When InBiSb2O6 (Pc, #7) is calculated with DFT-r2SCAN, the mean distance from In to its 5 nearest neighbours is 2.132 Å.